First-principles data

Compound, Space group, Case, Functional, Remark, Result
KInC2O6, R-3, -, r2SCAN, without LO-TO splitting, highest-frequency Γ mode without LO–TO splitting 1415 cm^-1
Co2N, Pnnm, under biaxial strain of +0.8% in the (001) plane, HSE06, -, theoretical band gap E_g 0.00 eV